Crystal, Space group, Case, Theory, Remark, Surface energy [J/m²]
Mg3RhAl3Si2 (10-10), P-62m, 11.6 Å thin film, r2SCAN+SOC, doubtful: it includes the strain energy of another functional's geometry, 1.00